Calculated properties

Pd2InSb (P21/c), (100) surface, 7.9 Å film by GGA-PBEsol (remark: doubtful) -> density of states within about 0.2 eV of the Fermi level 0.445 states/eV per atom
Pt₃GeBi₅, (101̄0)-oriented slab, ~11 Å thick, indexed on the ordered crystal's axes, outermost Bi replaced by Sb by r²SCAN (remark: doubtful) -> density of states within about 0.2 eV of the Fermi level 0.513 states/eV per atom